First-principles data

complex of added Cl and an N dangling bond (two Si nearest neighbors) in the vicinity of the Si4O5N2/Si(001) interface, 4.5 Å into the amorphous Si4O5N2 from interface 2 / DFT-HSE06 (remark: one site in one model; shallow levels aren't counted; a lower structure may be missing) / stable charge q for EV ≤ EF ≤ EC of Si: 0.00 e
an N dangling bond (backed by two Si) with added F near the interface of Si2N2O on Si(001), 3.2 Å into the amorphous Si2N2O from interface 2 / HISS (remark: one site in one model; shallow levels aren't counted; a lower structure may be missing) / stable charge q for EV ≤ EF ≤ EC of Si: 0.00 e
interstitial O near the interface of SiO2 on Si(111), 0.5 Å into the Si from interface 2, bonded to 2 Si at charge 0 / DFT-HSE06 (remark: one site in one model; shallow levels aren't counted) / stable charge q for EV ≤ EF ≤ EC of Si: 0.00 e
interstitial O near the interface of Hf0.5Zr0.5O2/SiO2 on Si(001), 1.7 Å into the amorphous Hf0.5Zr0.5O2 from interface 2, the first interface of SiO2 with Hf0.5Zr0.5O2, bonded to 1 Si + 1 Zr at charge -2 / TASK (remark: one site in one model; shallow levels aren't counted; the defect moves or rebonds away from this site) / stable charge q for EV ≤ EF ≤ EC of Si: -2 e
O vacancy near the interface in HfO2/SiO2/Si(110), 0.2 Å into the amorphous SiO2 from interface 1, the upper (110) face of Si against SiO2, at a site bonded to 2 Si / DFT-HSE06 (remark: one site in one model; shallow levels aren't counted) / stable charge q for EV ≤ EF ≤ EC of Si: 0.00 e